Electrons in LiBH4 (Pnma) was studied in r2SCAN + SOC, where its Seebeck coefficient at 900 K (doping 1e+18 per cm³) equals -831 μV/K, its Seebeck coefficient at 900 K (doping 1e+19 per cm³) equals -632 μV/K, its Seebeck coefficient at 900 K (doping 1e+20 per cm³) equals -434 μV/K and its Seebeck coefficient at 900 K (doping 1e+21 per cm³) equals -240 μV/K.
Hole carriers in SnZnCu2Se2S2 (Fmm2, orthorhombic) was studied in r2SCAN + SOC (remark: The undoped crystal's own electrons and holes change the coefficient by 10 μV/K or more up to 10¹⁸ per cm³ at 300 K, up to 10¹⁹ at 600 K and up to 10²⁰ at 900 K, and the second set's often at heavier doping and lower temperature too. Those values, of which some even have their sign reversed, hang on the gap, and on giving electrons and holes the same relaxation time. r2SCAN usually makes a gap too narrow. HSE06 gives these bands a gap of 0.82 eV), where its Seebeck coefficient at 900 K (doping 1e+18 per cm³) equals -68 μV/K, its Seebeck coefficient at 900 K (doping 1e+19 per cm³) equals -6 μV/K, its Seebeck coefficient at 900 K (doping 1e+20 per cm³) equals 271 μV/K and its Seebeck coefficient at 900 K (doping 1e+21 per cm³) equals 166 μV/K.
Within HSE06 + SOC, electrons as charge carriers in Ti3ZrPb4O12 (I4mm, tetragonal) is found to have a Seebeck coefficient at 900 K (doping 1e+18 per cm³) of -718 μV/K, a Seebeck coefficient at 900 K (doping 1e+19 per cm³) of -519 μV/K, a Seebeck coefficient at 900 K (doping 1e+20 per cm³) of -322 μV/K and a Seebeck coefficient at 900 K (doping 1e+21 per cm³) of -129 μV/K.
Electrons in Ge2SeS (Pmc21) was studied in HSE06 + SOC, where its Seebeck coefficient at 900 K (doping 1e+18 per cm³) equals -708 μV/K, its Seebeck coefficient at 900 K (doping 1e+19 per cm³) equals -510 μV/K, its Seebeck coefficient at 900 K (doping 1e+20 per cm³) equals -314 μV/K and its Seebeck coefficient at 900 K (doping 1e+21 per cm³) equals -134 μV/K.
Hole carriers in LaSiP3 (P21/c, monoclinic) was studied in HSE06 + SOC, where its Seebeck coefficient at 900 K (doping 1e+18 per cm³) equals 722 μV/K, its Seebeck coefficient at 900 K (doping 1e+19 per cm³) equals 536 μV/K, its Seebeck coefficient at 900 K (doping 1e+20 per cm³) equals 337 μV/K and its Seebeck coefficient at 900 K (doping 1e+21 per cm³) equals 139 μV/K.
Within HSE, electrons in DySBr (Pmmn) is found to have a Seebeck coefficient at 900 K (doping 1e+18 per cm³) of -766 μV/K, a Seebeck coefficient at 900 K (doping 1e+19 per cm³) of -568 μV/K, a Seebeck coefficient at 900 K (doping 1e+20 per cm³) of -373 μV/K and a Seebeck coefficient at 900 K (doping 1e+21 per cm³) of -189 μV/K.
Hole carriers in Ta2Bi4O11 (P-1, triclinic) was studied in r2SCAN + SOC (remark: The holes are so heavy that they may hop rather than move in bands, which the calculation assumes), where its Seebeck coefficient at 900 K (doping 1e+18 per cm³) equals 785 μV/K, its Seebeck coefficient at 900 K (doping 1e+19 per cm³) equals 586 μV/K, its Seebeck coefficient at 900 K (doping 1e+20 per cm³) equals 388 μV/K and its Seebeck coefficient at 900 K (doping 1e+21 per cm³) equals 188 μV/K.
Within r2SCAN + SOC, hole carriers in AlBiO3 (Pcca, orthorhombic) is found to have a Seebeck coefficient at 900 K (doping 1e+18 per cm³) of 751 μV/K, a Seebeck coefficient at 900 K (doping 1e+19 per cm³) of 553 μV/K, a Seebeck coefficient at 900 K (doping 1e+20 per cm³) of 356 μV/K and a Seebeck coefficient at 900 K (doping 1e+21 per cm³) of 169 μV/K.
Hole carriers in C10H18O4Pb (P-1, triclinic) was studied in HSE06 + SOC, where its Seebeck coefficient at 900 K (doping 1e+18 per cm³) equals 718 μV/K, its Seebeck coefficient at 900 K (doping 1e+19 per cm³) equals 519 μV/K, its Seebeck coefficient at 900 K (doping 1e+20 per cm³) equals 320 μV/K and its Seebeck coefficient at 900 K (doping 1e+21 per cm³) equals 115 μV/K.
Within HSE06 + SOC, holes in CaWO4 (I41/a) is found to have a Seebeck coefficient at 900 K (doping 1e+18 per cm³) of 849 μV/K, a Seebeck coefficient at 900 K (doping 1e+19 per cm³) of 651 μV/K, a Seebeck coefficient at 900 K (doping 1e+20 per cm³) of 453 μV/K and a Seebeck coefficient at 900 K (doping 1e+21 per cm³) of 256 μV/K.
Electrons in tetragonal CsAuI3 perovskite (I4/mmm) was studied in HSE06 + SOC, where its Seebeck coefficient at 900 K (doping 1e+18 per cm³) equals -179 μV/K, its Seebeck coefficient at 900 K (doping 1e+19 per cm³) equals -390 μV/K, its Seebeck coefficient at 900 K (doping 1e+20 per cm³) equals -218 μV/K and its Seebeck coefficient at 900 K (doping 1e+21 per cm³) equals -59 μV/K.
Electrons in InAlN2 (Pna21) was studied in HSE06 + SOC, where its Seebeck coefficient at 900 K (doping 1e+18 per cm³) equals -453 μV/K, its Seebeck coefficient at 900 K (doping 1e+19 per cm³) equals -260 μV/K and its Seebeck coefficient at 900 K (doping 1e+20 per cm³) equals -100 μV/K.
Within r2SCAN + SOC, electrons as charge carriers in Zn2Na2Si2O7 (Ama2, orthorhombic) is found to have a Seebeck coefficient at 900 K (doping 1e+18 per cm³) of -536 μV/K, a Seebeck coefficient at 900 K (doping 1e+19 per cm³) of -340 μV/K and a Seebeck coefficient at 900 K (doping 1e+20 per cm³) of -158 μV/K.
Within HSE06 + SOC, hole carriers in Sb2S3 (P21/c, monoclinic) is found to have a Seebeck coefficient at 900 K (doping 1e+18 per cm³) of 743 μV/K, a Seebeck coefficient at 900 K (doping 1e+19 per cm³) of 545 μV/K, a Seebeck coefficient at 900 K (doping 1e+20 per cm³) of 348 μV/K and a Seebeck coefficient at 900 K (doping 1e+21 per cm³) of 159 μV/K.
Within r2SCAN + SOC, holes in Mg6HfO8 (Fm-3m) is found to have a Seebeck coefficient at 900 K (doping 1e+18 per cm³) of 861 μV/K, a Seebeck coefficient at 900 K (doping 1e+19 per cm³) of 663 μV/K, a Seebeck coefficient at 900 K (doping 1e+20 per cm³) of 464 μV/K and a Seebeck coefficient at 900 K (doping 1e+21 per cm³) of 265 μV/K.
Electrons as charge carriers in OsSc4Cl4 (C2/c, monoclinic) was studied in HSE06 + SOC (remark: The electrons are so heavy that they may hop rather than move in bands, which the calculation assumes), where its Seebeck coefficient at 900 K (doping 1e+18 per cm³) equals -409 μV/K, its Seebeck coefficient at 900 K (doping 1e+19 per cm³) equals -619 μV/K, its Seebeck coefficient at 900 K (doping 1e+20 per cm³) equals -427 μV/K and its Seebeck coefficient at 900 K (doping 1e+21 per cm³) equals -228 μV/K.
Electrons as charge carriers in In2MgCu2S5 (Cm, monoclinic) was studied in HSE06 + SOC, where its Seebeck coefficient at 900 K (doping 1e+18 per cm³) equals -430 μV/K, its Seebeck coefficient at 900 K (doping 1e+19 per cm³) equals -238 μV/K and its Seebeck coefficient at 900 K (doping 1e+20 per cm³) equals -90 μV/K.
Within HSE06 + SOC, electrons as charge carriers in Bi2CaTe4 (R-3m, rhombohedral) is found to have a Seebeck coefficient at 900 K (doping 1e+18 per cm³) of -83 μV/K, a Seebeck coefficient at 900 K (doping 1e+19 per cm³) of -140 μV/K and a Seebeck coefficient at 900 K (doping 1e+20 per cm³) of -125 μV/K.
Within HSE06 + SOC, electrons as charge carriers in litharge (PbO) is found to have a Seebeck coefficient at 900 K (doping 1e+18 per cm³) of -561 μV/K, a Seebeck coefficient at 900 K (doping 1e+19 per cm³) of -364 μV/K and a Seebeck coefficient at 900 K (doping 1e+20 per cm³) of -178 μV/K.
Hole carriers in MgBaSi (Pnma, orthorhombic) was studied in r2SCAN + SOC (remark: The undoped crystal's own electrons and holes change the coefficient by 10 μV/K or more up to 10¹⁸ per cm³ at 300 K, up to 10¹⁹ at 600 K and up to 10²⁰ at 900 K, and the second set's often at heavier doping and lower temperature too. Those values hang on the gap, and on giving electrons and holes the same relaxation time. r2SCAN usually makes a gap too narrow. HSE06 gives these bands a gap of 0.37 eV), where its Seebeck coefficient at 900 K (doping 1e+18 per cm³) equals 28 μV/K, its Seebeck coefficient at 900 K (doping 1e+19 per cm³) equals 70 μV/K, its Seebeck coefficient at 900 K (doping 1e+20 per cm³) equals 225 μV/K and its Seebeck coefficient at 900 K (doping 1e+21 per cm³) equals 100 μV/K.
Electrons as charge carriers in RhZnAgF6 (P-31c, trigonal) was studied in HSE06 + SOC (remark: The electrons are so heavy that they may hop rather than move in bands, which the calculation assumes), where its Seebeck coefficient at 900 K (doping 1e+18 per cm³) equals -859 μV/K, its Seebeck coefficient at 900 K (doping 1e+19 per cm³) equals -660 μV/K, its Seebeck coefficient at 900 K (doping 1e+20 per cm³) equals -462 μV/K and its Seebeck coefficient at 900 K (doping 1e+21 per cm³) equals -263 μV/K.
Electrons as charge carriers in ZnCdTe2 (Cm, monoclinic) was studied in HSE06 + SOC, where its Seebeck coefficient at 900 K (doping 1e+18 per cm³) equals -366 μV/K, its Seebeck coefficient at 900 K (doping 1e+19 per cm³) equals -184 μV/K and its Seebeck coefficient at 900 K (doping 1e+20 per cm³) equals -80 μV/K.
Electrons in Ba2Y2O5 (C2/m) was studied in r2SCAN + SOC, where its Seebeck coefficient at 900 K (doping 1e+18 per cm³) equals -658 μV/K, its Seebeck coefficient at 900 K (doping 1e+19 per cm³) equals -461 μV/K, its Seebeck coefficient at 900 K (doping 1e+20 per cm³) equals -267 μV/K and its Seebeck coefficient at 900 K (doping 1e+21 per cm³) equals -103 μV/K.
Within r2SCAN + SOC, hole carriers in W3CrO12 (P1, triclinic) is found to have a Seebeck coefficient at 900 K (doping 1e+18 per cm³) of 864 μV/K, a Seebeck coefficient at 900 K (doping 1e+19 per cm³) of 666 μV/K, a Seebeck coefficient at 900 K (doping 1e+20 per cm³) of 468 μV/K and a Seebeck coefficient at 900 K (doping 1e+21 per cm³) of 271 μV/K.
Within r2SCAN + SOC, holes in W7MoSe16 (P-6m2) (remark: The undoped crystal's own electrons and holes change the coefficient by 10 μV/K or more up to 10¹⁸ per cm³ at 900 K, and the second set's often at heavier doping and lower temperature too. Those values hang on the gap, and on giving electrons and holes the same relaxation time. r2SCAN usually makes a gap too narrow. HSE06 gives these bands a gap of 1.40 eV) is found to have a Seebeck coefficient at 900 K (doping 1e+18 per cm³) of 559 μV/K, a Seebeck coefficient at 900 K (doping 1e+19 per cm³) of 459 μV/K, a Seebeck coefficient at 900 K (doping 1e+20 per cm³) of 268 μV/K and a Seebeck coefficient at 900 K (doping 1e+21 per cm³) of 98 μV/K.
Within r2SCAN + SOC, hole carriers in BaMo2O11Se2 (Cmc21, orthorhombic) (remark: The holes are so heavy that they may hop rather than move in bands, which the calculation assumes) is found to have a Seebeck coefficient at 900 K (doping 1e+18 per cm³) of 812 μV/K, a Seebeck coefficient at 900 K (doping 1e+19 per cm³) of 614 μV/K, a Seebeck coefficient at 900 K (doping 1e+20 per cm³) of 416 μV/K and a Seebeck coefficient at 900 K (doping 1e+21 per cm³) of 218 μV/K.
Within r2SCAN + SOC, electrons in GaAlP2 (R3m) is found to have a Seebeck coefficient at 900 K (doping 1e+18 per cm³) of -658 μV/K, a Seebeck coefficient at 900 K (doping 1e+19 per cm³) of -460 μV/K, a Seebeck coefficient at 900 K (doping 1e+20 per cm³) of -268 μV/K and a Seebeck coefficient at 900 K (doping 1e+21 per cm³) of -118 μV/K.
Within r2SCAN + SOC, hole carriers in GaSc3C (Pm-3m, cubic) (remark: The undoped crystal's own electrons and holes change the coefficient by 10 μV/K or more up to 10²⁰ per cm³ at 300 K, up to 10²⁰ at 600 K and up to 10²¹ at 900 K, and the second set's often at heavier doping and lower temperature too. Those values, of which some even have their sign reversed, hang on the overlap, and on giving electrons and holes the same relaxation time. r2SCAN can close a real gap. HSE06 gives these bands no gap) is found to have a Seebeck coefficient at 900 K (doping 1e+18 per cm³) of -10 μV/K, a Seebeck coefficient at 900 K (doping 1e+19 per cm³) of -8 μV/K, a Seebeck coefficient at 900 K (doping 1e+20 per cm³) of 10 μV/K and a Seebeck coefficient at 900 K (doping 1e+21 per cm³) of 110 μV/K.
Electrons in Ba2ZnSb2 (Ibam) was studied in HSE06 + SOC, where its Seebeck coefficient at 900 K (doping 1e+18 per cm³) equals -9 μV/K, its Seebeck coefficient at 900 K (doping 1e+19 per cm³) equals -356 μV/K, its Seebeck coefficient at 900 K (doping 1e+20 per cm³) equals -273 μV/K and its Seebeck coefficient at 900 K (doping 1e+21 per cm³) equals -116 μV/K.
Within r2SCAN + SOC, electrons as charge carriers in CaH2F4 (Fddd, orthorhombic) is found to have a Seebeck coefficient at 900 K (doping 1e+18 per cm³) of -566 μV/K, a Seebeck coefficient at 900 K (doping 1e+19 per cm³) of -369 μV/K and a Seebeck coefficient at 900 K (doping 1e+20 per cm³) of -182 μV/K.
Hole carriers in Ti2SrBaO6 (I4mm, tetragonal) was studied in r2SCAN + SOC, where its Seebeck coefficient at 900 K (doping 1e+18 per cm³) equals 794 μV/K, its Seebeck coefficient at 900 K (doping 1e+19 per cm³) equals 596 μV/K, its Seebeck coefficient at 900 K (doping 1e+20 per cm³) equals 399 μV/K and its Seebeck coefficient at 900 K (doping 1e+21 per cm³) equals 214 μV/K.
Electrons as charge carriers in Ca3BN3 (P4/mmm, tetragonal) was studied in HSE06 + SOC, where its Seebeck coefficient at 900 K (doping 1e+18 per cm³) equals -525 μV/K, its Seebeck coefficient at 900 K (doping 1e+19 per cm³) equals -329 μV/K and its Seebeck coefficient at 900 K (doping 1e+20 per cm³) equals -153 μV/K.